Computed values

Calculations on hexagonal PrPdCd (P-62m) with r2SCAN (remark: 4f moments left out) yield a magnetic moment per atom of 0.00 μB/atom.